In experiments on FeS (phase not stated), the formation enthalpy is -95.06 kJ/mol (298 K). Calculations on the iron sulfide FeS in Pnma, orthorhombic with GGA-PBE yield a ΔE_f of -0.3 eV per atom.

With PBE+D3(BJ), we obtain for LiMgP in P4/nmm a ΔE_f of -0.8 eV per atom.

With r2SCAN meta-GGA, we obtain for W3C in Pnma a ΔE_f of 0.2 eV per atom.

Calculations on the lanthanum lutetium oxide La₃LuO₆ in Pm, monoclinic with r2SCAN meta-GGA (remark: doubtful: it includes the strain energy of another functional's geometry) yield a ΔE_f of -3.8 eV per atom.

With DFT-LDA, we obtain for Na3TaO8 in I-42m a ΔE_f of -1.6 eV per atom.

With MACE-MPA-0 (machine-learned potential), we obtain for the Co-Ga-Al compound Co₂GaAl₂ in P3m1, trigonal a ΔE_f of -0.4 eV per atom.

Calculations on the scandium indium aluminum oxide Sc₂InAlO₆ in P6̄m2, hexagonal with MACE-MPA-0 (machine-learned potential) yield a ΔE_f of -3.0 eV per atom.

Calculations on ordered Ga₀.₇₅Al₀.₂₅N in C2/m, monoclinic with MACE-MPA-0 (machine-learned potential) yield a ΔE_f of -0.3 eV per atom.

With MACE-MPA-0 (machine-learned potential), we obtain for Zr₂Ge₂SeO in P4mm, tetragonal a ΔE_f of -1.2 eV per atom.

With MACE-MPA-0 (machine-learned potential), we obtain for ordered Al₀.₅In₀.₅N in R3m, rhombohedral a ΔE_f of -0.6 eV per atom.

Calculations on the barium zirconium titanium oxide Ba₂ZrTiO₆ in P4/mmm, tetragonal (started as Pmm2) with SevenNet-l3i5+D3(BJ) (machine-learned potential) yield a ΔE_f of -3.2 eV per atom.

Calculations on CoPd2NiGe4 in Pm with GGA-PBE yield a ΔE_f of -0.3 eV per atom.